Compound	Symmetry	System	Method	Remark	Result	measured
Hf3ZrO8	P1	-	PBEsol	-	calculated band gap 4.09 eV	-
K2S2O5	P21/m	-2.25% biaxial strain in the (001) plane	PET-MAD-S 1.6+D3(BJ) (machine-learned potential)	without LO-TO splitting	highest zone-center phonon frequency 1164 cm-1	-
Fr2CsRbPt2H4	Amm2, No. 38	-	r2SCAN+SOC	-	formation energy -0.33 eV/atom	-
TaMoRu3Rh3	P-6m2	-	PBEsol	-	bulk modulus 308 GPa	-
InRuAs	P-62m, No. 189	cell parameters taken from MgRuAs	r2SCAN	-	density of states within about 0.2 eV of the Fermi level 0.570 states/eV per atom	-
NbCu	Pmmn, No. 59	-	rSCAN	doubtful: it includes the strain energy of another functional's geometry	formation energy 0.11 eV/atom	-
Ba3MgTa2O9	P-3m1	-	HSE06	-	density 7.642 g/cm³; mean distance to the nearest neighbour 2.160 Å; lattice constant a 5.773 Å; lattice constant c 7.094 Å; mean distance from the Mg site to its 6 nearest neighbours 2.126 Å	density = 7.637 g/cm³ (hexagonal perovskite, ceramic, X-ray density), a = 5.774, c = 7.095 Å (hexagonal perovskite, ceramic, 298 K)
GeAs4STe6	P-3m1	-	r2SCAN	doubtful: it includes the strain energy of another functional's geometry	formation energy 0.01 eV/atom	-
Sc4RhPd3	P4/mmm, No. 123	-	MACE-MPA-0 (machine-learned potential)	-	lowest optical phonon at the zone centre (negative if imaginary) 58.22 cm⁻¹	-
Be3Hg2ZnS6	P3m1, No. 156	(0001) biaxial strain, ε = -3.6%	TASK	-	calculated smallest direct gap 0.434 eV	-
Rb2CaThO4	P2/m, No. 10	-	PBEsol	without LO-TO splitting	highest zone-center phonon frequency 520 cm-1	-
PbGe2S6	Fdd2, No. 43	-	r2SCAN	-	volume 28.5 Å³/atom	-
Ti2VMo2	R-3m	-	HSE06	doubtful: it includes the strain energy of another functional's geometry	formation energy -0.04 eV/atom	-
BeCdSeTe	Pmm2	+0.5% biaxial strain in the (100) plane	PBEsol	-	lowest optical phonon at the zone centre (negative if imaginary) 64.60 cm⁻¹	-
InCoF6	R-3, No. 148	-	r2SCAN	-	volume 13.1 Å³/atom	-
RbMgAsBr3Cl3	P1, No. 1	-	r2SCAN	-	highest zone-centre vibration of the computed cell 304.8 cm⁻¹; energy of mixing from RbMgAsCl6 and RbMgAsBr6 in the P312 structure -1.192 meV/atom	-
Sc3Br2ClI6	Cm, No. 8	-	HSE06+D3(BJ)	doubtful	hole mass (harmonic mean over directions) 1.719 m_e	-
Pt2SeS	Fmmm, No. 69	-2.25% [100] uniaxial strain	PBEsol	-	volume 19.5 Å³/atom	-
LuCo2Ge2	I4/mmm, No. 139	+3% [001] uniaxial strain	MS-B86bl	-	density of states within about 0.2 eV of the Fermi level 0.364 states/eV per atom	-
SrInGaSnO6	R3, No. 146	-	r2SCAN+D3(BJ)-ATM	-	volume 12.5 Å³/atom	-
ZrTiCu	I4mm	-	HSE06	-	formation energy -0.09 eV/atom	-
Mg4SnGeO8	P3m1	-	rigid-ion Morse (force field)	-	volume 11.9 Å³/atom	-
RuCuNiAl3	P3m1, No. 156	-	PBEsol	-	elastic constant C33 324.5 GPa; elastic constant C44 38.30 GPa; Drude plasma energy (mean over directions) 5.333 eV; Drude plasma energy (in the basal plane) 5.330 eV; Drude plasma energy (along c) 5.340 eV; resistivity times mean free path, ρλ (mean over directions) 9.511 10⁻¹⁶ Ω m²	-
TiMnIrNi	Pmmm	-	r2SCAN+rVV10	not the ground state	formation energy -0.59 eV/atom	-